DFT results

We ran r²SCAN on ScV2Al4 (I4/mmm) and found that its density is 3.73 g/cm³, its cohesive energy is 4.41 eV/atom and its states at Fermi level is 0.36 per eV per atom.